At the HSE06 level, FeKSeS (C2) shows a calculated band gap of 2.2 eV. At the HSE06 level, SrCl2O4 (C2/m) shows a calculated band gap of 4.5 eV.